{"compound": "HfTiMnIr", "space_group": "P4mm", "method": "HSE06", "incompressibility [GPa]": 214}
{"compound": "RbK2Nb3O9", "space_group": "P3m1", "method": "PET-MAD-S 1.6 (machine-learned potential)", "incompressibility [GPa]": 102}
{"compound": "Al5AsSb4", "space_group": "R3m", "method": "PBEsol", "incompressibility [GPa]": 56}
{"compound": "WRuCo2", "space_group": "P4/mmm", "method": "HSE12s", "incompressibility [GPa]": 325}
{"compound": "Ag7Cu", "space_group": "Fmmm", "method": "EAM (force field)", "incompressibility [GPa]": 112}
{"compound": "RbNaLiSb", "space_group": "R3m", "method": "PBEsol", "incompressibility [GPa]": 14}
{"compound": "CuSbAs2", "space_group": "I-42d", "method": "MACE-MPA-0 (machine-learned potential)", "incompressibility [GPa]": 62}
{"compound": "TiNb2Si2", "space_group": "P4/mbm", "method": "PBEsol", "incompressibility [GPa]": 193}